Q: What does r2SCAN meta-GGA give for the Cu5GeP(112) surface in P4/mmm, no. 123?
A: The surface energy γ is 0.96 J m⁻².

Q: What does r2SCAN meta-GGA give for the Er2LaSi4(110) surface in Immm, no. 71?
A: The surface energy γ is 1.11 J m⁻².

Q: What does r²SCAN+rVV10 give for the InCdAgSe3(010) surface in Cm, no. 8?
A: The surface energy γ is 0.44 J m⁻².

Q: What does r2SCAN meta-GGA give for the AlGa2Mn3(100) surface in P4/mmm, no. 123?
A: The surface energy γ is 1.64 J m⁻².

Q: What does r²SCAN+rVV10 give for the (10-14) surface of GaSn2Bi in R3m?
A: The surface energy γ is 0.68 J m⁻².

Q: What does r2SCAN meta-GGA give for the Co9Sc2Th(01-18) surface in R-3m, no. 166?
A: The surface energy γ is 1.99 J m⁻².

Q: What does r²SCAN+rVV10 give for the CsAsTe2(102) surface in P2_1/c, no. 14 (remark: perhaps lowered by a distortion)?
A: The surface energy γ is 0.23 J m⁻².

Q: What does r²SCAN+rVV10 give for the WSm3O6Cl3(10-10) surface in P6_3/m, no. 176?
A: The surface energy γ is 0.71 J m⁻².

Task: estimate the r2SCAN meta-GGA result for the TiHf2O6(311) surface in C2/c, no. 15.
Answer: surface energy γ 1.25 J m⁻²

Q: What does r²SCAN+rVV10 give for the (001) surface of LaSbTe in P4/nmm?
A: The surface energy γ is 0.48 J m⁻².

Q: What does r2SCAN meta-GGA give for the (120) surface of MnAu5 in Pmmn?
A: The surface energy γ is 1.04 J m⁻².

Task: estimate the r2SCAN meta-GGA result for the (001) surface of SrNdCrO4 in I4mm (remark: may be polar).
Answer: surface energy γ 1.25 J m⁻²

Q: What does r2SCAN meta-GGA give for the (11-20) surface of ThCo2Ga3 in P6/mmm?
A: The surface energy γ is 1.38 J m⁻².

Q: What does r2SCAN meta-GGA give for the (100) surface of Sc2GeTe4 in C2/m (remark: may be polar)?
A: The surface energy γ is 0.38 J m⁻².

Task: estimate the r²SCAN+rVV10 result for the PdNa2Se2(011) surface in Cmc2_1, no. 36 (remark: may be polar).
Answer: surface energy γ 0.57 J m⁻²

Task: estimate the r²SCAN+rVV10 result for the (010) surface of Sr2SnO4 in Cmce.
Answer: surface energy γ 0.96 J m⁻²

Q: What does r2SCAN meta-GGA give for the Cr2Hf2C3(31-1) surface in C2/m, no. 12?
A: The surface energy γ is 1.92 J m⁻².

Q: What does r2SCAN meta-GGA give for the Al7La2(20-3) surface in C2/m, no. 12?
A: The surface energy γ is 0.94 J m⁻².

Q: What does r2SCAN meta-GGA give for the ZnMgTeSe(20-21) surface in P3m1, no. 156?
A: The surface energy γ is 0.52 J m⁻².

Q: What does r2SCAN meta-GGA give for the Ga7PdPr2(110) surface in P-4m2, no. 115?
A: The surface energy γ is 0.97 J m⁻².

Q: What does r2SCAN meta-GGA give for the (114) surface of MoNi5Cu2 in I4/mmm (no spin)?
A: The surface energy γ is 2.14 J m⁻².

Q: What does r2SCAN meta-GGA give for the Ni3O5H4(100) surface in Pnma, no. 62?
A: The surface energy γ is 0.33 J m⁻².

Task: estimate the r2SCAN meta-GGA result for the Co3Mn2Th(11-22) surface in P6/mmm, no. 191.
Answer: surface energy γ 1.90 J m⁻²

Q: What does r²SCAN+rVV10 give for the TaSb3O7(100) surface in P1, no. 1?
A: The surface energy γ is 0.51 J m⁻².